## amorphous Na2Si2O5, reaction Si-O + HF → Si-F + H-O of one molecule with one Si-O bond, at one 1.57 Å bond picked for a low transition state, with the attacked Si bonded to 4 O, and the leaving O to 1 Si and 3 Na at angles of 94°, 99° and 127° to the bond
r²SCAN on r²SCAN+rVV10 geometries results
remark: the same calculation in r2SCAN+rVV10 missed its lab check on reaction energies; a learned potential made the glass; other bonds change too; the search is unsure in glasses with a metal; the attacked bond doesn't fully break
reaction energy relative to the gas-phase molecule and the pristine glass (negative = exothermic): -1.04 eV

## SiH* dissociation to H* and Si* on the Ir(100) surface
r²SCAN+rVV10//rev-vdW-DF2 results
remark: not checked against measurements
reaction energy E<sub>rxn</sub>, non-interacting separate adsorbates: -0.15 eV

## the reaction Al(CH3)2Cl* → Al(CH3)2* + Cl* on Al/Ru-terminated RuAl(110)
rev-vdW-DF2 results
remark: this method puts whole depositions too far uphill
reaction energy E<sub>rxn</sub>, non-interacting separate adsorbates: -0.09 eV

## reaction H2O* + O* → 2 OH* on Ni-terminated δ-Ni2Si(100) (axes b < a < c) precovered with 15.3 Si per nm², simulation cell of 1.05 nm² in the surface plane
rev-vdW-DF2 results
remark: not checked against measurements
reaction energy E<sub>rxn</sub>, non-interacting separate adsorbates: -0.30 eV

## Al(CH<sub>3</sub>)<sub>2</sub>I(ads) → Al(CH<sub>3</sub>)I(ads) + CH<sub>3</sub>(ads) on η2-phase CuAl(001), Al/Cu-terminated, Miller indices referred to axes b < c < a
r²SCAN+rVV10//rev-vdW-DF2 results
remark: this method puts whole depositions too far uphill
reaction energy E<sub>rxn</sub>, non-interacting separate adsorbates: 0.09 eV

## H/Si<sub>0.5</sub>Ge<sub>0.5</sub>(100)-(2×1) at a coverage of one H on each dimer atom, etch step (*Ge)(*GeH)(*Si)SiH + Cl2(g) → (*Ge)(*GeH)SiHCl + *SiCl (Cl2 breaking the Si-Si back bond), Si site with initial bond lengths Si–H 1.49 Å, Si–Si 2.36 Å, Si–Ge 2.40 and 2.45 Å, cleavage of the 2.36 Å bond, 1.22 nm² surface cell
RPBE//r²SCAN+rVV10 results
remark: not checked against measurements; one random arrangement of the alloy
product energy relative to the separated reactants: -1.41 eV

## Si(CH<sub>3</sub>)<sub>2</sub>(CHCH<sub>2</sub>)* → Si(CH<sub>3</sub>)<sub>2</sub>* + CH<sub>2</sub>CH* on the Al/Cu-terminated θ-CuAl<sub>2</sub>(101) surface
rev-vdW-DF2 results
remark: not checked against measurements
reaction energy E<sub>rxn</sub>, non-interacting separate adsorbates: 0.13 eV

## the reaction SiH2Cl2* → SiHCl2* + H* on Ni/Si-terminated NiSi(111) precovered with 6.9 Cl per nm², 1.16 nm² cell
rev-vdW-DF2 results
remark: not checked against measurements; the layer rearranges into a higher form than its reference, and a lower one may exist
reaction energy E<sub>rxn</sub>, non-interacting separate adsorbates: 0.20 eV

## the reaction Co(tmeda)Cl2* → Co(tmeda)Cl* + Cl* on Co/Si-terminated CoSi2(110), tmeda: tetramethylethylenediamine
rev-vdW-DF2 results
remark: this method puts whole depositions too far uphill
reaction energy E<sub>rxn</sub>, non-interacting separate adsorbates: -0.65 eV

## reaction Al(CH3CH(CH2)CH3)3Br* + ZrBr3* → Al(CH3CH(CH2)CH3)2Br* + Zr(CH3CH(CH2)CH3)Br3* on Al-terminated D023-ZrAl3(110)
r²SCAN+rVV10//rev-vdW-DF2 results
remark: this method puts whole depositions too far uphill
reaction energy E<sub>rxn</sub>, non-interacting separate adsorbates: -1.06 eV

## amorphous C<sub>96</sub>H<sub>54</sub> (a-C:H, [H] = 36 at.%), reaction C-C + HBr → C-Br + H-C of one molecule with one C-C bond, at one 1.58 Å bond picked for a low transition state, with the attacked C bonded to 1 H and 2 C, and the leaving C to 4 C at angles of 91°, 113° and 133° to the bond
rev-vdW-DF2 on r²SCAN+rVV10 geometries results
remark: the same calculation in r2SCAN+rVV10 missed its lab check on reaction energies; the glass is a bond-switching model; the search may have missed a lower form
reaction energy relative to the gas-phase molecule and the pristine glass (negative = exothermic): -0.96 eV

## conversion of surface-bound CH<sub>3</sub>CH<sub>2</sub>I to surface-bound C<sub>2</sub>H<sub>5</sub> and one I adatom on Ru(0001) with acac preadsorbed at an areal density of 2.5 nm⁻², 1.59 nm² cell, acac: acetylacetonate
optB88-vdW//rev-vdW-DF2 results
remark: not checked against measurements
reaction energy E<sub>rxn</sub>, non-interacting separate adsorbates: -1.07 eV

## decomposition of surface-bound C<sub>2</sub>H<sub>4</sub> to surface-bound CH<sub>2</sub>CH and hydrogen adatom on Rh(100)
rev-vdW-DF2 results
remark: not checked against measurements
reaction energy E<sub>rxn</sub>, non-interacting separate adsorbates: -0.20 eV

## the reaction Ni(tmeda)* → Ni* + tmeda* on Si-terminated NiSi2(111) precovered with 5.2 Cl per nm², 1.15 nm² cell, tmeda: tetramethylethylenediamine
r²SCAN+rVV10//rev-vdW-DF2 results
remark: this method puts whole depositions too far uphill
reaction energy E<sub>rxn</sub>, non-interacting separate adsorbates: 0.04 eV

## organosilicate glass (SiCOH) with one methyl group to three Si (modelled as Si30C10O55H30), reaction Si-O + H2S → Si-SH + H-O of one molecule with one Si-O bond, mean over 3 typical bonds
PBE0-D3(BJ) on r²SCAN+rVV10 geometries results
remark: the same calculation in r2SCAN+rVV10 missed its lab check on reaction energies; the glass is a bond-switching model; at some sites the attacked bond doesn't fully break
reaction energy relative to the gas-phase molecule and the pristine glass (negative = exothermic): 1.27 eV

## amorphous Si2N2O with 1.7 NH2, 3.4 OH and 3.4 NH per nm², etch step (*NH)2(*O)SiF + HF(g) + HF(g) → (*NH)(*O)SiF2 + *NH2 + HF(g) (HF breaking the Si-N back bond, with a second HF as the proton's relay), at the Si that starts bonded to F at 1.59, O at 1.64, N at 1.69 and N at 1.71 Å, whose 1.71 Å bond breaks, 1.18 nm² cell
r²SCAN+rVV10 results
remark: not checked against measurements; its edge-sharing tetrahedra may be unusually reactive; one patch of a glass that a learned potential made; one site of one small amorphous model; the surface is metastable, as it has a lower form
ΣE(isolated products) − ΣE(isolated reactants): -1.37 eV
reaction energy from separated reactants to adsorbed products: -1.75 eV
desorption energy E<sub>des</sub> of the volatile product: 0.38 eV

## SiHCl<sub>3</sub>(ads) → SiHCl<sub>2</sub>(ads) + Cl(ads) on Ti<sub>5</sub>Si<sub>3</sub>(0001) with mixed Si/Ti termination
r²SCAN+rVV10//rev-vdW-DF2 results
remark: not checked against measurements; run without spin, with rev-vdW-DF2's change with spin added; the program warned about an electronic state
reaction energy E<sub>rxn</sub>, non-interacting separate adsorbates: -2.05 eV

## In<sub>2</sub>O<sub>3</sub> with an amorphous structure, reaction In-O + HBr → In-Br + H-O of one molecule with one In-O bond, lowest located in a site search for this bond type
PBE0-D3(BJ) on r²SCAN+rVV10 geometries results
remark: the same calculation in r2SCAN+rVV10 missed its lab check on reaction energies; a learned potential made the glass; the search is unsure in glasses with a metal; the attacked bond doesn't fully break
reaction energy relative to the gas-phase molecule and the pristine glass (negative = exothermic): -0.68 eV

## (0001)-oriented α-quartz (SiO<sub>2</sub>) with 9.7 × 10¹⁴ geminal surface hydroxyls per cm², etch step (*O)SiF3 + HCl(g) + NH3(g) → *OH + NH3(g) + SiClF3(g) (HCl breaking the last Si-O back bond, with NH3 as the proton's relay; once the site has reacted with 1 HF), periodic slab with a lateral area of 1.44 nm²
RPBE//r²SCAN+rVV10 results
remark: not checked against measurements
ΣE(isolated products) − ΣE(isolated reactants): -0.60 eV
reaction energy from separated reactants to adsorbed products: 0.26 eV
desorption energy E<sub>des</sub> of both gas-phase products: -0.87 eV

## bare (0001) face of alpha-phase Al<sub>2</sub>O<sub>3</sub>, ligand transfer O* + PCl3 → O-PCl2* + Cl*, which hands Cl to a top Al atom (originally bonded to 3 O), lateral cell area of 1.37 nm²
r²SCAN+rVV10 results
remark: not checked against measurements
energy of reaction at the most stable site found, referenced to the separated reactants: -1.99 eV

## the reaction W((CH3)3CN)2(N(CH3)2)2* → W((CH3)3CN)2(N(CH3)2)* + N(CH3)2* on Si-terminated tetragonal WSi2(112)
optB88-vdW//rev-vdW-DF2 results
remark: this method puts whole depositions too far uphill
reaction energy E<sub>rxn</sub>, non-interacting separate adsorbates: -1.04 eV

## dimer-reconstructed Si(100)-(2×1) surface with each dimer atom capped by one Cl, etch step F(g) → F (on its neighbour Si), with the surface's Si-Si (the named bond) parted (the first reaction of F• near the Si-Si dimer bond of (*Si)2(*SiCl)SiCl), lateral cell area of 1.18 nm²
rev-vdW-DF2//r²SCAN+rVV10 results
remark: not checked against measurements
reaction energy relative to the separated reactants: -3.87 eV

## the reaction Ta(CH2)(CH3)* → Ta(CH3)* + CH2* on N-terminated ε-TaN(10-11)
optB88-vdW//rev-vdW-DF2 results
remark: this method puts whole depositions too far uphill
reaction energy E<sub>rxn</sub>, non-interacting separate adsorbates: 0.17 eV

## Ni(TMEDA)Cl<sub>2</sub>* + Al(CH<sub>3</sub>)<sub>2</sub>Cl* → Ni(TMEDA)Cl* + Al(CH<sub>3</sub>)<sub>2</sub>Cl<sub>2</sub>* on Al-terminated NiAl(100), tmeda: tetramethylethylenediamine
rev-vdW-DF2 results
remark: this method puts whole depositions too far uphill
reaction energy E<sub>rxn</sub>, non-interacting separate adsorbates: 0.20 eV

## SrTiO<sub>3</sub> with an amorphous structure, reaction Sr-O + NH3 → Sr-NH2 + H-O of one molecule with one Sr-O bond, site-averaged over 3 representative bonds
r²SCAN+rVV10 results
remark: this method missed its lab check on reaction energies; a learned potential made the glass; the search is unsure in glasses with a metal; at some sites the attacked bond doesn't fully break
reaction energy relative to the gas-phase molecule and the pristine glass (negative = exothermic): 1.20 eV

## GeS<sub>2</sub> with an amorphous structure, reaction Ge-S + H2 → Ge-H + H-S of one molecule with one Ge-S bond, single 2.25 Å bond picked for low TS energy, attacked Ge 4-fold coordinated by S, leaving S 2-fold coordinated by Ge, bond angle at that S 104°
r²SCAN+rVV10 results
remark: this method missed its lab check on reaction energies; a learned potential made the glass; other bonds change too; includes a lasting rearrangement of the glass
reaction energy relative to the gas-phase molecule and the pristine glass (negative = exothermic): -0.14 eV

## surface step Al(C<sub>2</sub>H<sub>5</sub>)<sub>3</sub>Cl* + NiCl* → Al(C<sub>2</sub>H<sub>5</sub>)<sub>2</sub>Cl* + Ni(C<sub>2</sub>H<sub>5</sub>)Cl* on the aluminum-terminated (10-11) face of Ni<sub>2</sub>Al<sub>3</sub>
RPBE//rev-vdW-DF2 results
remark: this method puts whole depositions too far uphill
reaction energy E<sub>rxn</sub>, non-interacting separate adsorbates: -0.32 eV

## amorphous SiO_x (x = 1.5) in a supercell of composition Si<sub>44</sub>O<sub>66</sub>, reaction Si-O + NH3 → Si-NH2 + H-O of one molecule with one Si-O bond, one representative site, d(Si–O) = 1.63 Å, ∠Si–O–Si = 156°, attacked Si bound to 4 O, leaving O to 2 Si
r²SCAN on r²SCAN+rVV10 geometries results
remark: the same calculation in r2SCAN+rVV10 missed its lab check on reaction energies; the glass is a bond-switching model
reaction energy relative to the gas-phase molecule and the pristine glass (negative = exothermic): 1.22 eV

## reaction AlH(CH3)2* → AlH(CH3)* + CH3* on Al-terminated γ-TiAl(110) precovered with 17.5 Al per nm², simulation cell of 1.37 nm² in the surface plane
RPBE//rev-vdW-DF2 results
remark: this method puts whole depositions too far uphill; an adsorbed state may be short-lived
reaction energy E<sub>rxn</sub>, non-interacting separate adsorbates: 0.05 eV

## decomposition of AlI* to Al* and I* on the (110) surface of RhAl, Al/Rh-terminated and precovered with 8.9 O per nm², simulation cell of 1.01 nm² in the surface plane
optB88-vdW//rev-vdW-DF2 results
remark: this method puts whole depositions too far uphill; the surface itself rearranges; may include a further rebuilding of the surface
reaction energy E<sub>rxn</sub>, non-interacting separate adsorbates: 0.15 eV

## decomposition of C<sub>2</sub>H<sub>6</sub>* to C<sub>2</sub>H<sub>5</sub>* and H* on the Sc/Si-terminated (010) surface of ScSi indexed with c < a < b
rev-vdW-DF2 results
remark: not checked against measurements
reaction energy E<sub>rxn</sub>, non-interacting separate adsorbates: -0.09 eV

## otherwise clean GaP(110), reaction AsH2* → AsH* + H* (decomposition of an adsorbed fragment; the group's H moves to a surface P atom that is three or more bonds from its site, and its As atom bonds to a surface P atom that is three or more bonds from its site) at two bonded surface atoms (Ga-AsH2 and P-H), 1.25 nm² cell
r²SCAN+rVV10 results
remark: not checked against measurements
reaction energy: 1.46 eV